First-principles data

| Crystal | Functional | Remark | Theoretical Tauc-plot optical bandgap [eV] | Optical constant n at 633 nm |
|---|---|---|---|---|
| amorphous Si61B39 oxide | r²SCAN with HSE06's shift | a learned potential made the glass | 8.44 | 1.474 |
| amorphous 75SnO2-19Al2O3-6ZnO (mol%) | r²SCAN with HSE06's shift | a learned potential made the glass | 2.79 | 1.965 |